Simulation summary

With optB88-vdW//rev-vdW-DF2, we obtain for the reaction MoO2(NH3)* → MoO(NH3)* + O* on Mo/N-terminated β-Mo2N(001) (remark: this method puts whole depositions too far uphill) a ΔE_rxn (species adsorbed separately) of 1.14 eV.
Calculations on the gas-phase dissociation InMe(nPr)⁻ → In(nPr)⁻ + CH3 with ωB97M-V//ωB97X-D3(BJ) (remark: not checked against measurements) yield a ΔE of dissociation at 0 K of 2.26 eV.
Calculations on a Zn atom (bonded to 4 O at 1.89 to 2.03 Å) in amorphous In-Zn oxide (In:Zn = 1:3) (defect-free, quenched sample 4) with r2SCAN (remark: such values missed their lab check; a learned potential made the glass) yield a ⁶⁷Zn NQCC (C_Q) of -18.1 MHz and an EFG asymmetry parameter η of 0.87.
Calculations on a surface Hf atom (bonded to 6 O, and to F of the adsorbate; 3.2 Å below the adsorbate-free surface's top heavy atom; one of 2 alike) beside intact adsorbed HfF4 on amorphous HfO2 with 6.7 OH per nm² (coverage 0.84 per nm²) with r²SCAN on r²SCAN+rVV10 geometries (remark: one small patch, and a learned potential made the glass) yield a ground-state partial charge on Hf from Bader analysis of 2.65 e and a Bader charge on core-ionised Hf, counting the hole's positive charge of 2.80 e.